Calculated properties

| formula | space group | case | theory | MLFF-predicted energy of ordering for MLFF-relaxed structures not relaxed in DFT [meV atom⁻¹] |
|---|---|---|---|---|
| Ba1 K1 N4 Nb2 | #99 | pair: Ba K | a learned potential, in random cells that it relaxed and DFT didn't | -5 |
| Lu2 N6 Re1 Ta1 | #7 | pair: Re Ta | a learned potential, in random cells that it relaxed and DFT didn't | -10 |
| Au1 Ba6 In1 N2 | #8 | pair: Au In | a learned potential, in random cells that it relaxed and DFT didn't | -2 |
| Cu2 H2 Pd1 | #164 | pair: Cu Pd | a learned potential, in random cells that it relaxed and DFT didn't | -26 |
| Na1 Sb2 Sn2 | #166 | pair: Sb Sn | a learned potential, in random cells that it relaxed and DFT didn't | 93 |
| Ca1 Co2 Si2 | #139 | pair: Co Si | a learned potential, in random cells that it relaxed and DFT didn't | 341 |